At the r2SCAN meta-GGA level, 4H-SiC (P63mc) with a substitutional O concentration of 3.0×10²¹/cm³ (6.25% of Si lattice sites) (periodic array of neutral dopants, site beside 4 C (quasi-cubic), at the undoped r2SCAN lattice, lowest competing form, moved to the site beside 4 C (hexagonal), site symmetry m) (remark: not checked against measurements) shows an energy relative to the preferred form with site symmetry m of 0.24 eV, an average bond length around O of 2.167 angstrom, a shortest bond length around O of 1.511 angstrom, a longest bond distance from O to its first coordination shell of 2.820 angstrom and an off-site displacement of the oxygen atom of 0.33 angstrom. According to r2SCAN meta-GGA, R3m-phase InGaZnO4 doped on the Zn site at Ta/(Ta + Zn) = 25 at.% (3.1×10²¹ Ta atoms/cm³) (crystal with Ga and Zn in separate layers, periodic array of neutral dopants, at the undoped r2SCAN lattice, second-lowest competing form, site symmetry 3m) (remark: not checked against measurements) has an energy relative to the preferred form with site symmetry m of 0.06 eV, an average bond length around Ta of 2.055 angstrom, a shortest bond length around Ta of 1.993 angstrom, a longest bond distance from Ta to its first coordination shell of 2.227 angstrom, an off-site displacement of the tantalum atom of 0.11 angstrom and a total magnetic moment per dopant of 1.75 μB.